DFT results

Cs2Au3H6 (C2/m) by DFT (r2SCAN) -> average partial charge on cesium by Bader partitioning 0.82 e, average partial charge on gold by Bader partitioning -0.17 e, average partial charge on hydrogen by Bader partitioning -0.19 e
CsTlTiTe₃ (C2/c) by r2SCAN+rVV10 -> average partial charge on cesium by Bader partitioning 0.78 e, average partial charge on thallium by Bader partitioning 0.45 e, average partial charge on titanium by Bader partitioning 1.52 e, average partial charge on tellurium by Bader partitioning -0.92 e
Sc4CuAg3 (P4/mmm) by DFT (r2SCAN) -> average partial charge on scandium by Bader partitioning 1.53 e, average partial charge on copper by Bader partitioning -1.57 e, average partial charge on silver by Bader partitioning -1.52 e
PdAu2Sb4 (C2/m) by DFT (r2SCAN) -> average partial charge on palladium by Bader partitioning -0.39 e, average partial charge on gold by Bader partitioning -0.59 e, average partial charge on antimony by Bader partitioning 0.39 e